Computed values

1. the reaction cyclo[C(CH3)CH2CH2CH2CH2]* → cyclo[C(CH3)CH2CH2CH2CH]* + H* on Ru(0001): rev-vdW-DF2 C-H distance in the transition state (breaking bond) 1.46 Å, magnitude of the transition state's imaginary frequency (rigid slab) 660 cm-1, net Bader charge on the adsorbate in the transition state -0.15 e, zero-point correction to the forward barrier -0.10 eV